Computed values

amorphous mixed oxide of indium, gallium and zinc in the atomic proportions 3:1:2, Zn atom (bonded to 4 O; 3.74 Å from the defect) at an O vacancy holding two H (charge 0; as two H on metals; the missing O was bonded to 2 In, 1 Ga and 1 Zn; nearest metals In at 2.0 Å, In at 2.2 Å, Ga at 2.3 Å, Zn at 2.8 Å and Ga at 3.3 Å) by r2SCAN (remark: such values missed their lab check; a learned potential made the glass; includes a lasting rearrangement of the glass) → quadrupole coupling C_Q of ⁶⁷Zn 22.8 MHz, field-gradient asymmetry η 0.32
single Ga atom adsorbed on TiN(111) with a monolayer of NH in the positions the next N layer would occupy by r2SCAN+rVV10 (remark: this method missed its lab check on metal adatoms; an idealized termination) → adsorption energy from the free atom (negative if bound) -2.448 eV
bare Ta(110) slab, N atom (in C6H18N3Si; bonded to 2 C and Si) of reacted SiH(NMe2)3 (split into C6H18N3Si (on Ta) and H (on Ta)), at a coverage of 0.81/nm² by RPBE ΔSCF on r2SCAN+rVV10 geometries (remark: not checked against measurements; other products may be lower) → core-level N 1s binding-energy shift (relative to N bonded to 2 C and Si in gaseous SiH(NMe2)3, after adding the adsorbate-free surface's work function) -0.51 eV
isolated V adatom on Cl-terminated Si(100)-(2×1) (one Cl per dimer atom) by r2SCAN+rVV10 (remark: this method missed its lab check on barriers; a lower site may have been missed; the adatom is metastable, as it's lower once it enters or rearranges the surface; it may sink or react before it hops; may depend on the cell and k-mesh) → hopping diffusion barrier in the easiest direction 0.987 eV
silicon vacancy near the interface of SiO2 with the (001) surface of relaxed Si0.25Ge0.75, 8.0 Å into Si0.25Ge0.75 from interface no. 1, site having 3 Ge and 1 Si atoms as bonding partners by HSE06 (remark: one site in one model; includes a wider rearrangement of the stack; not converged with the cell's size; this method missed its lab check) → vertical level above valence band of Si0.25Ge0.75 (charge 0 to -1) 0.31 eV, relaxation energy after the vertical transition (charge 0 to -1) 0.13 eV, vertical level above valence band of Si0.25Ge0.75 (charge -1 to 0) -0.03 eV, relaxation energy after the vertical transition (charge -1 to 0) 0.21 eV, mass-weighted displacement ΔQ between the charge states (0/-1) 7.6 amu^½ Å
wurtzite AlN [P63mc], S on N's site next to a vacancy of Al, charge +1, spin 3/2, about Cs symmetry, nucleus: S with 3 Al at 2.26 to 2.30 Å, part of the defect, 2.93 Å from the atom with the most spin by PBEsol on HSE06 geometries (remark: the ground state is unsure; the isotropic part lacks core polarization) → isotropic ³³S hyperfine coupling a 33.3 MHz, axial ³³S hyperfine coupling b (A∥ = a + 2b) 4.48 MHz
one V atom on free-standing monolayer 1T-PtS2 with two S vacancies, one in each face and as close as they can be, at its deepest site by r2SCAN+rVV10 (remark: a lower state that displaces an atom of the sheet isn't counted) → distance from the sheet's mid-plane 1.09 Å, Bader charge of V 1.38 e, Hirshfeld moment of V 2.02 μB, net spin moment 3 μB, shortest V-S distance 2.33 Å, shortest V-Pt distance 2.41 Å
Cl_O-doped MgZnO2 (Pmc21) at 6.25% site fraction, 2.6×10²¹ Cl/cm³, ordered alloy, periodic array of neutral dopants, site beside 2 Mg and 2 Zn, at the undoped r2SCAN lattice, site symmetry m, no spin-orbit coupling by TASK on r2SCAN geometries (remark: not checked against measurements; another form is close in energy, and other methods may prefer it) → number of free electrons per dopant 1
4H-SiC(0001) with one hydrogen atom on every top Si atom, reaction Si-H* + InMe3 → Si-InMe2* + CH4 (ligand exchange on a hydrogen-ended surface), simulation box cross-sectional area: 0.98 nm2 by r2SCAN+rVV10 (remark: not checked against measurements; on the hexagonally stacked one of this polytype's two terraces) → activation barrier (from the adsorbed state) 1.69 eV, transition-state energy (relative to the separated reactants) 1.27 eV, reverse barrier (from the adsorbed products) 2.35 eV, overall barrier (largest rise from any state to a later one, desorption included) 1.69 eV
beta-gallium(III) oxide, gallium-site rhodium (Rh(Ga)), charge +2, spin 1, on the Ga site with 6 O at a mean 2.00 Å, about Cs symmetry, nucleus: Ga with 4 O at 1.81 to 1.91 Å, 3.41 Å from the atom with the most spin, mean of 2 alike by PBEsol on HSE06 geometries (remark: the isotropic part lacks core polarization) → isotropic ⁶⁹Ga hyperfine coupling a -12.0 MHz, axial ⁶⁹Ga hyperfine coupling b (A∥ = a + 2b) 0.91 MHz
[ScCl2(OH)(H2O)3] in aqueous solution, six-coordinate octahedral, total spin 0 by B3LYP-D4/C-PCM with 12 explicit outer waters (remark: a species may have a lower form) → mean bond length from Sc to Cl 2.486 Å, mean bond length from Sc to hydroxide 2.009 Å, mean bond length from Sc to water 2.216 Å, number of hydrogen bonds donated to the outer waters 7, number of hydrogen bonds accepted from the outer waters 5
gas-phase adduct of In(CH3O)(CH3)2 with CH3OH preceding protonolysis to In(CH3O)2(CH3) and CH4, singlet state by PBE0-D3(BJ)//ωB97X-D3(BJ) (remark: not checked against measurements) → enthalpy at 298 K relative to the separated reactants -64.5 kJ/mol
α-cristobalite SiO2(101) at a hydroxyl coverage of 4.9 nm⁻² (one OH per silanol Si), reaction Ge-O-H* + SiH(NMe2)3 → Ge-O-SiH(NMe2)2* + HNMe2 (next cycle's ligand exchange; following O-H* + GeCl4 → O-GeCl3* + HCl and then O-GeCl3* + H2O → O-GeCl2(OH)* + HCl and then O-GeCl2(OH)* + H2O → O-GeCl(OH)2* + HCl and then O-GeCl(OH)2* + H2O → O-Ge(OH)3* + HCl; the grafted Ge is bonded to one O of the surface), simulation box cross-sectional area: 1.63 nm2 by HSE06-D3(BJ)//r2SCAN+rVV10 with a ωB97M-V cluster correction (remark: not checked against measurements) → adsorption energy before reaction (negative if bound) -1.21 eV, reaction energy (from the separated reactants to the separated products) -1.09 eV, reaction energy (from the separated reactants to the adsorbed products, before desorption) -1.61 eV, desorption energy of the gaseous product 0.52 eV
scission of surface-bound SiBrCH3 into surface-bound CH3 and SiBr on W(110) by r2SCAN+rVV10//rev-vdW-DF2 (remark: not checked against measurements) → reaction energy (each species adsorbed separately) -3.86 eV
zirconium disilicide (ZrSi2) [Cmcm], free-standing 0.59 nm diameter [100] nanowire, 6-atom Zr2Si4 repeat unit by PBEsol on rescaled r2SCAN geometries → density of states at the Fermi level 0.878 states/(eV atom)
boron phosphide (BP) [F-43m], (110) surface, slab thickness 19.2 Å, 1×1 surface unit cell, geometry optimized, interplanar distance at the cut 1.60 Å, mixed B/P termination on both faces, B at depth 0.48 Å from the uppermost atom by r2SCAN → outward displacement from the bulk site -0.34 Å, lateral displacement from the bulk site 0.25 Å, Bader charge 0.33 e, shortest B-P distance 1.89 Å
gas-phase TS for protolytic formation of Mo(CH3O)F4 from MoF5 and CH3OH with release of HF, doublet reaction channel by ωB97X-D3(BJ) → magnitude of the imaginary frequency 641 cm-1, total Hirshfeld charge on the first reactant's atoms -0.11 e, net spin population on the first reactant's atoms 0.98
RuO2 [P42/mnm], interstitial N, N takes a site of O and pushes that atom out, under 1 bar each of NH3 and H2, if no compound forms by RPBE on rescaled r2SCAN geometries (remark: not checked against measurements; run without spin, though r2SCAN would give the crystal moments) → log10 of the solubility in N atoms per host atom (100 °C) -61.3, log10 of the solubility in N atoms per host atom (400 °C) -33.2, log10 of the solubility in N atoms per host atom (800 °C) -20.0
near-interface Si vacancy in HfSiO4/Si(001), 8.6 Å inside the Si from Si/HfSiO4 interface 1 (top (001) face of Si), site with 4 bonds to Si by HISS (remark: one site in one model; shallow levels aren't counted; the defect moves or rebonds away from this site) → stable charge with the Fermi level at the VBM of Si 1 e, stable charge with the Fermi level at the CBM of Si -1 e
GaAlAs2 (P-4m2) with Cd on 6.25% of the Al sites (6.8×10²⁰ cm⁻³), ordered alloy, periodic array of neutral dopants, at the undoped r2SCAN lattice by r2SCAN (remark: not checked against measurements) → mean linear lattice strain if the cell were freed 0.210 %, lattice strain along c if the cell were freed 0.288 %, lattice strain perpendicular to c if the cell were freed 0.170 %, linear lattice strain per dopant density 3.06 Å³, computed change in the band gap from the dopants' lattice strain alone -0.022 eV
hexagonal La2O3 [P-3m1], F on O's site, on the O site with 6 La neighbours at a mean 2.73 Å, net spin 1 μB at charge 0 and 0 μB at charge -1, in a metastable form at charge -1 by DD-r2SCAN (remark: the host also self-traps holes; such values missed their lab check) → emission width at 0 K (hole capture at charge -1) 0.42 eV
bare WC(0001), ending in W, ordered monolayer of the phosphonic acid C8H19O3P (R-PO(OH)2 → RPO3H* + ½ H2, R = octyl), 3.9 molecules per nm², 2 per cell by optB88-vdW on rev-vdW-DF2 geometries (remark: not checked against measurements) → reaction energy per molecule (from the uncoated surface and the gas, negative if favourable) -3.65 eV
rhodium metal (Rh) [Fm-3m], Ru-O pair (Ru on Rh's site and interstitial O), 108 atoms in the defect-free supercell by r2SCAN (remark: not checked against measurements; only an order of magnitude, with no vibrational entropy) → log10 of the equilibrium pairing constant (the pairs' concentration over the product of the lone atoms', all per host atom, in dilute solution at 100 °C) 2.5, log10 of the equilibrium pairing constant (the pairs' concentration over the product of the lone atoms', all per host atom, in dilute solution at 400 °C) 1.8
HfZrO4 [Pc], Si on Hf's site next to a vacancy of O, on the O site with 2 Hf + 2 Zr neighbours at a mean 2.19 Å, net spin 1 μB at charge +1 and 0 μB at charge 0, in a metastable form at charge 0 by DD-r2SCAN (remark: one charge is never the lowest (negative U)) → transition level above valence band (+1/0) 4.63 eV, transition level below conduction band (+1/0) 1.71 eV